Crystal & Symmetry & System & Functional & Remark & Result \\
\hline
ordered WS0.5Se1.5 & Pmn2_1 & applied [100]–[010] shear of +3.6% & r2SCAN+D3(BJ) & - & mean distance to the nearest neighbour 2.487 Å; shortest distance from S to its first shell of neighbours 2.410 Å; longest distance from S to its first shell of neighbours 2.415 Å \\
BiAsPI & P3m1 & keeping the BiSbPI lattice & PBE+D3(BJ) & - & mean distance to the nearest neighbour 2.864 Å; mean distance from the As site to its first shell of neighbours 2.721 Å \\
yttrium oxyselenide (Y2O2Se) & P-3m1 & +2% strain along [0001], no Poisson relaxation & GGA-PBE & - & mean distance to the nearest neighbour 2.438 Å; shortest distance from O to its first shell of neighbours 2.294 Å; longest distance from O to its first shell of neighbours 2.318 Å \\
SnSi2O6 & C2 & +1.5% biaxial strain in the (001) plane, other dimensions held & GGA-PBEsol & - & mean distance to the nearest neighbour 1.670 Å; shortest distance from O to its first shell of neighbours 1.632 Å; longest distance from O to its first shell of neighbours 1.647 Å \\
PbCdTe2 & P3m1 & keeping the CdHgTe2 lattice & GGA-PBEsol & - & mean distance to the nearest neighbour 2.761 Å; mean distance from the Pb site to its 4 nearest neighbours 2.960 Å \\
HfTiBN & R3m & +1% biaxial strain in the (0001) plane, other dimensions held & GGA-PBE & - & mean distance to the nearest neighbour 2.257 Å; shortest distance from Ti to its first shell of neighbours 2.246 Å; longest distance from Ti to its first shell of neighbours 2.260 Å \\
Hg6SSe2Te3 & P3m1 & +5.4% shear strain between [0001] and [1-100] & r²SCAN & - & mean distance to the nearest neighbour 2.706 Å; shortest distance from Te to its first shell of neighbours 2.794 Å; longest distance from Te to its first shell of neighbours 2.847 Å \\
ordered In0.25Ga0.75Se & P3m1 & keeping the InGa3S4 lattice & PBE+D3(BJ) & - & mean distance to the nearest neighbour 2.460 Å; mean distance from the Se site to its 3 nearest neighbours 2.468 Å \\
PtSe2 & - & sheet & GGA-PBE & - & mean distance to the nearest neighbour 2.529 Å; height between the outermost atoms 2.620 Å; lattice constant a 3.747 Å; mean distance from the Pt site to its 6 nearest neighbours 2.529 Å \\
Sn2TiS6 & - & 2D form, both in-plane lattice constants changed by +2.25% & GGA-PBE & - & mean distance to the nearest neighbour 2.536 Å; height between the outermost atoms 2.920 Å; shortest distance from Ti to its first shell of neighbours 2.486 Å; longest distance from Ti to its first shell of neighbours 2.509 Å \\
ordered In0.25Ga0.75S & P3m1 & keeping the InGa3Se4 lattice & r2SCAN+D3(BJ) & - & mean distance to the nearest neighbour 2.433 Å; mean distance from the S site to its 3 nearest neighbours 2.433 Å \\
C15 ZrMo2 & Fd-3m & +1.6% biaxial strain in the (001) plane, other dimensions held & r²SCAN & - & mean distance to the nearest neighbour 2.856 Å; shortest distance from Mo to its first shell of neighbours 2.706 Å; longest distance from Mo to its first shell of neighbours 2.727 Å \\
CoCr6Mo & P-6m2 & keeping the MoRe6Co lattice & GGA-PBEsol & doubtful & mean distance to the nearest neighbour 2.530 Å; mean distance from the Cr site to its 12 nearest neighbours 2.712 Å \\
AlLaCaO4 & I4mm & keeping the SrLaAlO4 lattice & GGA-PBEsol & - & mean distance to the nearest neighbour 2.077 Å; mean distance from the Ca site to its 9 nearest neighbours 2.597 Å \\
Ga4InYN6 & Cm & +3.6% equibiaxial strain in (010), other strain components zero & GGA-PBE & - & mean distance to the nearest neighbour 2.056 Å; shortest distance from Y to its first shell of neighbours 2.293 Å; longest distance from Y to its first shell of neighbours 2.357 Å \\
ordered Ca0.5Sr0.5PbO3 & P4/mmm & keeping the CaSrTi2O6 lattice & GGA-PBEsol & - & mean distance to the nearest neighbour 2.094 Å; mean distance from the Pb site to its 6 nearest neighbours 1.937 Å \\
PtRu5 & Pmmn & +1.5% equibiaxial strain in (001), other strain components zero & r²SCAN & - & mean distance to the nearest neighbour 2.657 Å; shortest distance from Ru to its first shell of neighbours 2.614 Å; longest distance from Ru to its first shell of neighbours 2.765 Å \\
In5Sb4Bi & Imm2 & +1.5% equibiaxial strain in (001), other strain components zero & GGA-PBEsol & - & mean distance to the nearest neighbour 2.860 Å; shortest distance from In to its first shell of neighbours 2.852 Å; longest distance from In to its first shell of neighbours 2.927 Å \\
SnAuGd & F-43m & keeping the ScAuSn lattice & GGA-PBEsol & - & mean distance to the nearest neighbour 2.780 Å; mean distance from the Gd site to its 4 nearest neighbours 2.780 Å \\
In2Sc4YN7 & R3m & -3% equibiaxial strain in (11-20), other strain components zero & GGA-PBEsol & - & mean distance to the nearest neighbour 2.205 Å; shortest distance from Y to its first shell of neighbours 2.284 Å; longest distance from Y to its first shell of neighbours 2.327 Å \\
Fe3MoSr4O12 & P4/mmm & +3% strain along [100], no Poisson relaxation & GGA-PBEsol & - & mean distance to the nearest neighbour 2.073 Å; shortest distance from Mo to its first shell of neighbours 1.915 Å; longest distance from Mo to its first shell of neighbours 1.917 Å \\
TiNb4CN4 & R3m & keeping the Nb4CrCN4 lattice & GGA-PBE & - & mean distance to the nearest neighbour 2.173 Å; mean distance from the Ti site to its 6 nearest neighbours 2.142 Å \\
CuSnO2 & - & sheet, +1% uniaxial strain along a shortest lattice vector & GGA-PBEsol & - & mean distance to the nearest neighbour 1.998 Å; height between the outermost atoms 1.512 Å; shortest distance from O to its first shell of neighbours 1.912 Å; longest distance from O to its first shell of neighbours 1.935 Å \\
Hf3S5Se & - & 2D form, both in-plane lattice constants changed by -0.75% & GGA-PBEsol & - & mean distance to the nearest neighbour 2.533 Å; height between the outermost atoms 3.083 Å; shortest distance from Se to its first shell of neighbours 2.655 Å; longest distance from Se to its first shell of neighbours 2.655 Å \\
zinc(II) chloride (ZnCl2) & R-3m & keeping the MnCl2 lattice & rev-vdW-DF2 & - & mean distance to the nearest neighbour 2.502 Å; mean distance from the Zn site to its 6 nearest neighbours 2.502 Å \\
SnSi5 & I-4m2 & -3.6% strain along [100], no Poisson relaxation & GGA-PBEsol & - & mean distance to the nearest neighbour 2.370 Å; shortest distance from Sn to its first shell of neighbours 2.517 Å; longest distance from Sn to its first shell of neighbours 2.524 Å \\
Pt3AlAgO8 & R3m & +2% equibiaxial strain in (0001), other strain components zero & GGA-PBEsol & - & mean distance to the nearest neighbour 2.017 Å; shortest distance from Al to its first shell of neighbours 1.973 Å; longest distance from Al to its first shell of neighbours 2.207 Å \\
Ge3TiO8 & P2/m & keeping the Ge3HfO8 lattice & r²SCAN & - & mean distance to the nearest neighbour 1.928 Å; mean distance from the Ti site to its 6 nearest neighbours 1.979 Å \\
BiSnSbTe4 & - & 2D form, uniaxial ΔL/L_0 = +2% along the in-plane direction orthogonal to a shortest lattice vector & GGA-PBE & - & mean distance to the nearest neighbour 3.108 Å; height between the outermost atoms 11.14 Å; shortest distance from Bi to its first shell of neighbours 3.077 Å; longest distance from Bi to its first shell of neighbours 3.301 Å; transverse strain in the plane -0.443 % \\
ordered W0.625Mo0.375 & P2 & applied [001]–[010] shear of +3.38% & r²SCAN & - & mean distance to the nearest neighbour 2.700 Å; shortest distance from Mo to its first shell of neighbours 2.696 Å; longest distance from Mo to its first shell of neighbours 2.783 Å \\
Zr3Nb2N5 & R-3m & keeping the Hf2Zr3N5 lattice & GGA-PBE & - & mean distance to the nearest neighbour 2.280 Å; mean distance from the Nb site to its 6 nearest neighbours 2.256 Å \\
Pt6GeSi2 & P-6 & +3% biaxial strain in the (0001) plane, other dimensions held & r²SCAN & - & mean distance to the nearest neighbour 2.452 Å; shortest distance from Si to its first shell of neighbours 2.419 Å; longest distance from Si to its first shell of neighbours 2.740 Å \\